At the r2SCAN meta-GGA level, K2YInO4 (P2/m) shows an electron band mass of 0.36 mₑ.
At the DFT-LDA level, BrH2Lu (R-3m) shows an electron band mass of 0.53 mₑ.
At the r2SCAN meta-GGA level, B2CdGeO6 (R-3) shows an electron band mass of 0.48 mₑ.
According to r2SCAN meta-GGA, HgMgSe3Zn (Pmm2) has an electron band mass of 0.12 mₑ.
At the r2SCAN+D3(BJ) level, Ga2InN5Sc2 (Immm) shows an electron band mass of 0.55 mₑ.
At the mBEEF level, MgO6TeTi (P312) shows an electron band mass of 0.75 mₑ.
According to HISS, Li2CuAsS4 (I-42m) has an electron band mass of 0.50 mₑ.
At the r2SCAN+D3(BJ) level, Ca4Nb2O9 (P63/m) shows an electron band mass of 2.08 mₑ.